Simulation summary

Formula; Space group; System; Functional; Remark; Result
reaction TaBr5* → TaBr4* + Br* on Al-terminated Al3Ta(110) precovered with 3.6 CH3CH(CH2)CH3 per nm²; -; in-plane cell area 1.4 nm²; harmonic transition-state theory on optB88-vdW//rev-vdW-DF2; "the same calculation in rev-vdW-DF2 missed its lab check on clean surfaces' barriers; the layer rearranges into a higher form than its reference, and a lower one may exist; may be too fast, as any rise to the separated fragments isn't counted"; "log10 k_f(200 °C) in s⁻¹ 7.8; log10 k_f(300 °C) in s⁻¹ 8.7; log10 k_f(400 °C) in s⁻¹ 9.3"
formation of [ReO3(H2PO4)(H2O)2] from [ReO3(OH)(H2O)] and H3PO4 in aqueous solution; -; ligand, in any protonation state: phosphate; DLPNO-CCSD(T)/CBS//B3LYP-D4 plus ωB97M-V/SMD solvation with no outer waters; not checked against measurements, and ωB97M-V/SMD's mean absolute error on binding constants is 9.3 log units; log_10 K (25 °C) -0.2
NbN; P-6m2, #187; Ta diffusion by exchange with a vacancy, Nb-site substitutional–vacancy pair, vacancy also on the Nb site; PBEsol on r2SCAN geometries; the same calculation in r2SCAN missed its lab check; extrinsic diffusion activation energy (fixed vacancy concentration) 3.18 eV
zinc-blende GaP; -; Si atom occupying a P lattice site (Si_P), charge 0, spin 1/2, about Cs symmetry, nucleus: Ga with 3 P at 2.35 to 2.39 Å and 1 Si at 2.37 Å, 2.37 Å from the atom with the most spin, mean of 2 alike; r2SCAN on HSE06 geometries; "probably depends on the cell's size; sensitive to the k-mesh; the isotropic part lacks core polarization; in a test radical the isotropic part was over 25% off the all-electron value"; "isotropic hyperfine parameter a(⁶⁹Ga) -12.1 MHz; ⁶⁹Ga anisotropic hyperfine parameter b (A∥ = a + 2b) 5.34 MHz"
gas-phase abstraction Ru(CH3)Cp(CO)2 + NH2 → Ru(CH2)Cp(CO)2 + NH3; -; -; ωB97X-D3(BJ); -; "Hirshfeld partial charge on the Ru atom of the first product 0.33 e; length of the newly formed N–H bond in the second product 1.01 angstrom; Mayer bond order of the new N-H bond in the second product 1.00; Hirshfeld (stockholder) charge on the second product's N atom -0.33 e"
CoSi; P213, #198; suspended (100)-oriented film, 1.75 nm in thickness,, 32 at. layers, each face Co/Si-term. and cut 0.87 Å above next Co/Si layer, ordered H(ads) on top face, 5.2 at./nm², T = 300 K, I ∥ higher-conductance in-plane <100>; DFT-r2SCAN; "not checked against measurements; magnetic here, unlike the bulk, perhaps spuriously; functionals differ widely on its moments"; "ballistic electrical conductance per unit transverse length 4.08 G₀/nm; G_ballistic/A 0.180 ×10¹⁵ S/m²; area-normalized ballistic conductance relative to bulk 2.75; relative conductivity σ/σ_bulk (constant-τ approximation, same τ for both) 3.39; percentage of ballistic conductance carried by majority-spin electrons 63 %; ballistic conductance relative to the clean film along the same crystal direction 0.925"
amorphous mixed oxide of indium, gallium and zinc in the atomic proportions 2:1:3; -; "In atom (bonded to 6 O; 3.72 Å from the defect) at interstitial H (charge -1; as a hydroxyl; nearest metals Zn at 2.5 Å, Zn at 2.6 Å, Zn at 2.6 Å, Ga at 2.7 Å and In at 2.7 Å)"; LAK on r2SCAN geometries; "such values missed their lab check, which had only other elements; a learned potential made the glass; it may ionize in a larger cell; metals trap two of the electrons, and in HSE06 such forms are almost never as stable as charge +1"; ¹¹⁵In nuclear quadrupole coupling constant (C_Q) -207 MHz
low-cristobalite SiO2(101) (single-silanol coverage: 4.9 nm⁻²); -; band of the Si-O stretch of OH bonded to Hf and Si (one mode per cell) at the reacting site after the step Hf-O-H* + AlMe3 → Hf-O-AlMe2* + CH4 (earlier: HfCl4 binds at O-H and loses Cl as HCl, then H2O replaces the grafted group's Cl with OH, releasing HCl (three times)), in-plane cell area of 1.6 nm²; r2SCAN+rVV10; "not checked against measurements; the product may have lower forms"; IR band intensity per simulation cell (electric field along the surface normal) 36 km/mol